{"formula": "Ni2Sb3Te", "sg": "#6", "xc": "r2SCAN", "optical dielectric constant (real part, 633 nm)": 2.0, "Im(ε) at 633 nm": 31}
{"formula": "NiRu3Ga4", "sg": "#47", "xc": "r2SCAN", "optical dielectric constant (real part, 633 nm)": 2.1, "Im(ε) at 633 nm": 15}
{"formula": "NbV3Mo2", "sg": "P4/mmm", "xc": "r2SCAN", "optical dielectric constant (real part, 633 nm)": -1.7, "Im(ε) at 633 nm": 29}
{"formula": "Pt2ZrAl", "sg": "#194", "xc": "r2SCAN", "optical dielectric constant (real part, 633 nm)": 8.7, "Im(ε) at 633 nm": 11}
{"formula": "TaTe2", "sg": "#166", "xc": "r²SCAN+rVV10", "optical dielectric constant (real part, 633 nm)": 2.4, "Im(ε) at 633 nm": 6.1}
{"formula": "Y3CuAl4", "sg": "#59", "xc": "r2SCAN", "optical dielectric constant (real part, 633 nm)": -2.6, "Im(ε) at 633 nm": 19}
{"formula": "SrYPd2", "sg": "#123", "xc": "r2SCAN", "optical dielectric constant (real part, 633 nm)": -6.3, "Im(ε) at 633 nm": 13}
{"formula": "Mg6Si2N", "sg": "Fm-3m", "xc": "r2SCAN", "optical dielectric constant (real part, 633 nm)": 22, "Im(ε) at 633 nm": 32}
{"formula": "Mg2TaAlB8", "sg": "#191", "xc": "r2SCAN", "optical dielectric constant (real part, 633 nm)": -1.4, "Im(ε) at 633 nm": 13}
{"formula": "FeCoRuAl", "sg": "#216", "xc": "r2SCAN", "optical dielectric constant (real part, 633 nm)": 19, "Im(ε) at 633 nm": 35}
{"formula": "La2Pt3GaSn4", "sg": "#115", "xc": "r2SCAN", "optical dielectric constant (real part, 633 nm)": -0.70, "Im(ε) at 633 nm": 18}
{"formula": "ScIn2Ga", "sg": "#123", "xc": "r2SCAN", "optical dielectric constant (real part, 633 nm)": -18, "Im(ε) at 633 nm": 32}
{"formula": "SrCa2Ga2Si2", "sg": "#71", "xc": "r2SCAN", "optical dielectric constant (real part, 633 nm)": 13, "Im(ε) at 633 nm": 12}
{"formula": "Mg5Zr", "sg": "#2", "xc": "r2SCAN", "optical dielectric constant (real part, 633 nm)": -9.3, "Im(ε) at 633 nm": 23}
{"formula": "GeSiSe3", "sg": "P-31m", "xc": "r²SCAN+rVV10", "optical dielectric constant (real part, 633 nm)": 11, "Im(ε) at 633 nm": 5.9}
{"formula": "La5AuSe4", "sg": "Immm", "xc": "r²SCAN+rVV10", "optical dielectric constant (real part, 633 nm)": -1.7, "Im(ε) at 633 nm": 3.7}
{"formula": "ScAg2Ga2", "sg": "#166", "xc": "r2SCAN", "optical dielectric constant (real part, 633 nm)": -3.3, "Im(ε) at 633 nm": 16}
{"formula": "C15 CaRh2", "xc": "r2SCAN", "optical dielectric constant (real part, 633 nm)": -17, "Im(ε) at 633 nm": 18}
{"formula": "BaRh5Sb3", "sg": "#63", "xc": "r2SCAN", "optical dielectric constant (real part, 633 nm)": -3.9, "Im(ε) at 633 nm": 21}
{"formula": "Zr3Nb2Sn3", "sg": "P63/mcm", "xc": "r2SCAN", "optical dielectric constant (real part, 633 nm)": 0.82, "Im(ε) at 633 nm": 24}
{"formula": "Pt5Sn2", "sg": "P4/mmm", "xc": "r2SCAN", "optical dielectric constant (real part, 633 nm)": -6.0, "Im(ε) at 633 nm": 30}
{"formula": "HfPtGa6", "sg": "R-3m", "xc": "r2SCAN", "optical dielectric constant (real part, 633 nm)": 9.0, "Im(ε) at 633 nm": 29}
{"formula": "Ca2Zn4SnGe3", "sg": "#115", "xc": "r2SCAN", "optical dielectric constant (real part, 633 nm)": 10, "Im(ε) at 633 nm": 22}
{"formula": "EuPd2", "sg": "Fd-3m", "xc": "r2SCAN", "optical dielectric constant (real part, 633 nm)": 0.11, "Im(ε) at 633 nm": 21}